LaZn$_2$Si$_2$ [I4/mmm] | DFT-PBEsol | formation energy per atom: -0.48 eV per atom
K2NiF4-type dibarium stannate | an optimally tuned hybrid (PBE-based) | optimally tuned short-range exact-exchange fraction: 23.4 % | position variance ⟨r²⟩ − ⟨r⟩² of the tuning Wannier function: 1.52 Å²
K8Li6Be6GeF30 [P3] | r²SCAN+rVV10 | static dielectric constant κ: 4.3
Li2SnF6 [P-31m] | DFT-HSE06 (remark: without LO-TO splitting) | highest-frequency Γ mode without LO–TO splitting: 574 cm⁻¹
BaIn$_2$Ga$_2$ [I4/mmm] | DFT-r2SCAN | mass per unit volume: 6.47 g/cm³ | energy relative to competing phases: 1 meV per atom | cohesive energy E$_c$: 3.01 eV per atom | density of states at the Fermi level: 0.17 per eV per atom
cadmium hydroxide bromide [P6$_3$mc] | r²SCAN+rVV10 | mass per unit volume: 5.43 g/cm³ | energy relative to competing phases: -5 meV per atom | cohesive energy E$_c$: 3.16 eV per atom
NbBe$_2$ [Fd$\bar{3}$m] | DFT-r2SCAN | total magnetic moment per atom: 0.00 μB per atom
LiPdH [P4/mmm] | isotropic Eliashberg theory in PBEsol | superconducting critical temperature T$_c$ from the isotropic Eliashberg equations: 0.0 K